Within PET-OMat-S+D3(BJ) (machine-learned potential), ordered Na0.5Li0.5CuSe [Immm, orthorhombic] (+2% biaxial strain in (001), no Poisson relaxation) is found to have an energy relative to the unstrained cell of 2.698 meV/atom and a mean in-plane stress, positive in tension of 0.890 GPa.
Within AM05, ordered Cd0.5Zn0.5S [P3m1, trigonal] (under biaxial strain of -2.4% in the (0001) plane) is found to have an energy relative to the unstrained cell of 10.04 meV/atom and a mean in-plane stress, positive in tension of -2.813 GPa.
Al3P2As [P3m1, trigonal] (+0.5% uniaxial deformation along [0001]) was studied in SevenNet-l3i5+D3(BJ) (machine-learned potential), where its energy relative to the unstrained cell equals 0.216 meV/atom and its uniaxial stress, positive in tension equals 0.661 GPa.
BaSrCaMgSi2O8 [P3m1, trigonal] (-1.5% uniaxial deformation along [0001]) was studied in PET-OMAD-S (machine-learned potential), where its energy relative to the unstrained cell equals 2.171 meV/atom and its uniaxial stress, positive in tension equals -3.740 GPa.